First-principles data

* Hf$_{2}$Ti$_{3}$Ga$_{4}$(110) surface (space group Cmcm): DFT-r2SCAN surface energy 1.79 J m-2
* Cu4Hg8Ga3RhS16 (space group C2): HSEsol calculated band gap 0.22 eV
* Co2P-type MnFeP: DFT-r2SCAN enthalpy of formation -0.50 eV per atom
* SrNdCuS3 (space group Pnma): DFT-r2SCAN lowest energy change on exchanging the positions of two dissimilar atoms 0.67 eV
* CoCr$_{3}$Te$_{8}$ (space group C2/m): r2SCAN+rVV10 average volume per atom 25.2 Å³ per atom
* TiSn7O16 (space group Immm), interstitial Au: r2SCAN, against HSE06's band edges distance of the deepest charge transition level from the closer band edge 1.53 eV
* MnNi$_{3}$Ge$_{2}$ (space group P2$_{1}$/m): DFT-r2SCAN shear elastic modulus 37 GPa, modulus of elasticity in tension 103 GPa
* CuPt$_{2}$Se$_{4}$ (space group P2/m): r2SCAN+rVV10 average volume per atom 20.4 Å³ per atom
* TiReB(10$\bar{1}$0) surface (space group P$\bar{6}$2m): DFT-r2SCAN WF 4.06 eV
* Sc$_{2}$Rh$_{5}$SiB$_{2}$ (space group P4/mbm): DFT-r2SCAN enthalpy of formation -0.97 eV per atom
* BaZrTeO6 (space group P312): r2SCAN+rVV10 average volume per atom 16.0 Å³ per atom
* TiTa$_{4}$W$_{3}$(112) surface (space group Pmmm): DFT-r2SCAN surface energy 2.82 J m-2